First-principles data

With r2SCAN+U+rVV10 shifted to the HSE06 gap, we obtain for triclinic Na2InVCl6 (P1) a RI (long-wavelength limit) of 1.94, an optical dielectric constant of 3.76, an index of refraction n for 589 nm light of 1.68, a long-wavelength refractive-index anisotropy of 0.102, an optical anisotropy Δn (589 nm) of 0.206 and an E_onset (direct absorption, α = 1/μm) of 1.90 eV.

With r2SCAN shifted to the HSE06 gap+SOC, we obtain for tetragonal Ba2Ca2Bi2Se (I4/mmm) a RI (long-wavelength limit) of 3.28, an optical dielectric constant of 10.7, an index of refraction n for 589 nm light of 3.46, a long-wavelength refractive-index anisotropy of 0.296, an optical anisotropy Δn (589 nm) of 0.577 and an E_onset (direct absorption, α = 1/μm) of 0.58 eV.

With r2SCAN+rVV10 shifted to the HSE06 gap, we obtain for tetragonal C10H6Cl6N2Zn (P-4b2) a RI (long-wavelength limit) of 1.84, an optical dielectric constant of 3.38, an index of refraction n for 589 nm light of 1.88, a long-wavelength refractive-index anisotropy of 0.246, an optical anisotropy Δn (589 nm) of 0.275 and a V-number of 26.

With r2SCAN+U shifted to the HSE06 gap, we obtain for orthorhombic NaMnPdO4 (Imma) a RI (long-wavelength limit) of 2.37, an optical dielectric constant of 5.60, an index of refraction n for 589 nm light of 2.56, a long-wavelength refractive-index anisotropy of 0.280, an optical anisotropy Δn (589 nm) of 0.290 and an E_onset (direct absorption, α = 1/μm) of 2.47 eV.

With r2SCAN+U shifted to the HSE06 gap, we obtain for tavorite lithium cobalt fluorosulfate a RI (long-wavelength limit) of 1.61, an optical dielectric constant of 2.61, an index of refraction n for 589 nm light of 1.63, a long-wavelength refractive-index anisotropy of 0.018, an optical anisotropy Δn (589 nm) of 0.019 and a V-number of 69.

Calculations on Nb2CoIrGe2 (Pm) with r2SCAN shifted to the HSE06 gap yield a RI (long-wavelength limit) of 4.24, an optical dielectric constant of 18.0, an index of refraction n for 589 nm light of 5.46, a long-wavelength refractive-index anisotropy of 0.033, an optical anisotropy Δn (589 nm) of 0.079 and an E_onset (direct absorption, α = 1/μm) of 1.93 eV.

With r2SCAN+rVV10 shifted to the HSE06 gap, we obtain for Rb2UGeTe4 (P2/m) a RI (long-wavelength limit) of 2.75, an optical dielectric constant of 7.58, an index of refraction n for 589 nm light of 3.32, a long-wavelength refractive-index anisotropy of 0.394, an optical anisotropy Δn (589 nm) of 0.989 and an E_onset (direct absorption, α = 1/μm) of 1.92 eV.

Calculations on TlCoInCl6 (C2) with r2SCAN+U+rVV10 shifted to the HSE06 gap yield a RI (long-wavelength limit) of 1.84, an optical dielectric constant of 3.38, an index of refraction n for 589 nm light of 1.88, a long-wavelength refractive-index anisotropy of 0.010, an optical anisotropy Δn (589 nm) of 0.011 and a V-number of 29.

With r2SCAN+U shifted to the HSE06 gap, we obtain for triclinic NiSeO2 (P1) a RI (long-wavelength limit) of 2.22, an optical dielectric constant of 4.92, an index of refraction n for 589 nm light of 2.36, a long-wavelength refractive-index anisotropy of 0.304, an optical anisotropy Δn (589 nm) of 0.351 and a V-number of 8.9.

Experimentally, Mn3(AsO4)(OH)4 (Pnma) has a refractive index of 1.801 (flinkite, at 589 nm). With r2SCAN+U shifted to the HSE06 gap, we obtain for flinkite (Mn3(AsO4)(OH)4) a RI (long-wavelength limit) of 1.78, an optical dielectric constant of 3.17, an index of refraction n for 589 nm light of 1.82, a long-wavelength refractive-index anisotropy of 0.048, an optical anisotropy Δn (589 nm) of 0.063 and a V-number of 20.

Calculations on trigonal Rb2Al2As2O7 (P-3m1) with r2SCAN shifted to the HSE06 gap yield a RI (long-wavelength limit) of 1.67, an optical dielectric constant of 2.78, an index of refraction n for 589 nm light of 1.69, a long-wavelength refractive-index anisotropy of 0.051, an optical anisotropy Δn (589 nm) of 0.057 and a V-number of 40.

With r2SCAN+U shifted to the HSE06 gap, we obtain for cubic Tl2NiPdCl6 (Fm-3m) a RI (long-wavelength limit) of 2.26, an optical dielectric constant of 5.10, an index of refraction n for 589 nm light of 2.47, an E_onset (direct absorption, α = 1/μm) of 2.37 eV, a theoretical energy difference ΔE (absorption onset minus band gap) of 0.75 eV and an E_onset (direct absorption, α = 10/μm) of 3.00 eV.

With r2SCAN shifted to the HSE06 gap, we obtain for monoclinic CsPbAsO4 (P2_1/m) a RI (long-wavelength limit) of 1.78, an optical dielectric constant of 3.18, an index of refraction n for 589 nm light of 1.82, a long-wavelength refractive-index anisotropy of 0.029, an optical anisotropy Δn (589 nm) of 0.035 and a V-number of 31.

Calculations on orthorhombic CsLiGd2S4 (Cmcm) with r2SCAN+rVV10 shifted to the HSE06 gap yield a RI (long-wavelength limit) of 2.27, an optical dielectric constant of 5.13, an index of refraction n for 589 nm light of 2.39, a long-wavelength refractive-index anisotropy of 0.046, an optical anisotropy Δn (589 nm) of 0.062 and a V-number of 13.

Calculations on olivine MgCoSiO4 with r2SCAN+U shifted to the HSE06 gap yield a RI (long-wavelength limit) of 1.72, an optical dielectric constant of 2.97, an index of refraction n for 589 nm light of 1.74, a long-wavelength refractive-index anisotropy of 0.014, an optical anisotropy Δn (589 nm) of 0.016 and a V-number of 56.

Calculations on orthorhombic Li2Fe2Mo3O12 (Pbcn) with r2SCAN+U shifted to the HSE06 gap yield a RI (long-wavelength limit) of 1.96, an optical dielectric constant of 3.83, an index of refraction n for 589 nm light of 2.04, a long-wavelength refractive-index anisotropy of 0.033, an optical anisotropy Δn (589 nm) of 0.050 and an E_onset (direct absorption, α = 1/μm) of 2.72 eV.